Q: What does PBEsol give for GaLuO3 [R3m]?
A: The calculated band gap Eg is 1.33 eV.

Q: What does DD-RSH-CAM give for LuScC3N6 [R3]?
A: The calculated band gap Eg is 5.77 eV.

Task: estimate the HSE06 result for MgB2Se4 [I4/m].
Answer: heat of formation -0.44 eV per atom

Task: estimate the r2SCAN result for CSi3 [P3m1].
Answer: density ρ 2.710 g/cm^3, avg. NN distance rNN 2.023 angstrom, lattice parameter along the a axis 3.412 angstrom, length of lattice vector c 17.55 angstrom and mean distance between the carbon site and the 4 closest atoms 2.013 angstrom

Q: What does r2SCAN give for Sr2ScTaO6 [P4/mmm] (+1.5% uniaxial deformation along [001])?
A: The lattice parameter along the a axis is 4.035 angstrom, the length of lattice vector c is 8.297 angstrom, the density ρ is 6.112 g/cm^3, the avg. NN distance rNN is 2.140 angstrom, the min. Ta–1NN distance is 1.959 angstrom and the longest Ta–neighbour distance in the first coordination sphere is 2.017 angstrom.

Task: estimate the mBEEF result for Sc3CoCd [P6_3/mmc].
Answer: density of states within about 0.2 eV of the Fermi energy 1.106 states/eV per atom

Q: What does r2SCAN give for ZrAl2N [Cmmm] (remark: without LO-TO splitting)?
A: The highest phonon wavenumber at q = 0 (without LO–TO splitting) is 531 cm^-1.

Task: estimate the PET-OMat-S (machine-learned potential) result for Hf2Rh4NiPd [Cmmm].
Answer: G_VRH 90.87 GPa, Young's modulus (Voigt–Reuss–Hill average) 237.1 GPa, Poisson's ratio (Voigt–Reuss–Hill average) 0.304, polycrystalline P-wave velocity 5.012 km/s, transverse wave speed cT in a polycrystalline solid 2.658 km/s and θD from the mean sound velocity 358.1 K

Q: What does PBEsol give for FeRh2Al3 [P4/mmm]?
A: The incompressibility is 208 GPa.

Q: What does r2SCAN give for Ag4Cd2SnGeS8 [Pm] (at 3 GPa)?
A: The hole effective mass (harmonic mean over directions) is 0.469 m0.

Task: estimate the PBEsol result for InIrLi2 [I4/mmm].
Answer: heat of formation -0.17 eV per atom

Task: estimate the SevenNet-l3i5 (machine-learned potential) result for VSe [P6_3/mmc] (+0.8% uniaxial deformation along [1-100]) (remark: not the ground state).
Answer: E_strain 0.281 meV atom⁻¹ and stress along the uniaxial loading direction (positive for tension) 0.636 GPa